Calculations on the (100) surface of GaNTi3 (P4/mbm) (5.7 Å thick film) with LDA (remark: doubtful: it includes the strain energy of another functional's geometry) yield a surface energy per unit area of 2.52 J/m². With PBEsol, we obtain for a neutral Ir-on-Ge antisite in Ti2Mn2Ir2AlGe (P-4m2) (32-atom cell, from the pure elements) an E_form of 0.87 eV. Calculations on vanadium on the Nb site in AuNb6Rh (Pm-3) (substituted fraction x = 1/24) with r²SCAN+SOC (remark: doubtful: it includes the strain energy of another functional's geometry) yield an energy of substitution of 0.23 eV. With MACE-MPA-0 (machine-learned potential), we obtain for the (110) surface of V5MoFe4 (P4/mmm) (4.1 Å film) a surface energy per unit area of 2.32 J/m². Calculations on In2O5Si (P-1) with SevenNet-0 (machine-learned potential) yield an incompressibility of 116 GPa. Calculations on Ge4Rh6Zr (P-6m2) with MACE-MPA-0 (machine-learned potential) yield an incompressibility of 190 GPa. Calculations on a C_N center in LaN2 (I4/mmm) (4.17% C doping) with rMS-RPBEl (remark: doubtful: the cells may differ in a second way, such as a distortion that only some of them made, so their differences needn't come from the stated change) yield a density of states within about 0.4 eV of the Fermi energy of 0.516 states/eV per atom. With r²SCAN+rVV10, we obtain for the (110) surface of CoTi2Zn (P4/mmm) (8.5 Å thick film) a net spin moment of 0.21 Bohr magnetons per atom. Calculations on the (100) surface of CoSi2Ti2 (P4/mbm) (5.9 Å thick film) with r2SCAN yield an average nearest-neighbour interatomic distance of 2.393 angstrom, a slab thickness between the outermost nuclei of 4.983 angstrom and a shortest interatomic distance of 2.248 angstrom. Calculations on InPd3 (Pm-3m) with r²SCAN+SOC yield a density of states within about 0.4 eV of the Fermi energy of 0.707 states/eV per atom. With r2SCAN, we obtain for a neutral Ni_Cu center in CoCuNiSi (F-43m) (periodic cell with 32 atoms) a density of states within about 0.4 eV of the Fermi energy of 0.531 states/eV per atom, a spin polarization near E_F of -24.45 % and a largest on-site spin moment of 1.261 Bohr magnetons. Calculations on the (100) surface of Fe3Pt (I4/mmm) (3.7 Å thick film) with HSE06 (remark: doubtful: the run may have ended in a false, metastable or unconverged electronic or spin state) yield a WF of 4.50 eV. With PBEsol+SOC, we obtain for the (100) surface of Ni2SnU2 (P4/mbm) (6.7 Å thick film) a surface energy per unit area of 1.85 J/m². With EAM (force field), we obtain for the (110) surface of CoFe2Pt3 (P2/m) (9.2 Å thick film) a surface energy per unit area of 2.78 J/m². With r²SCAN+SOC, we obtain for the (100) surface of Pd5Sn (C2/m) (12.4 Å thick film) a density of states within about 0.2 eV of the Fermi energy of 0.734 states/eV per atom. Calculations on Co2Cu3Pt2 (C2/m) with EAM (force field) yield a G_Hill of 50.56 GPa, a Hill Young's modulus E_H of 137.9 GPa, a ν_H of 0.364, a longitudinal wave velocity of the polycrystalline aggregate of 4.153 km s⁻¹, a speed of sound (shear waves, polycrystal) of 1.920 km s⁻¹ and a Debye temperature derived from elastic moduli of 280.6 K.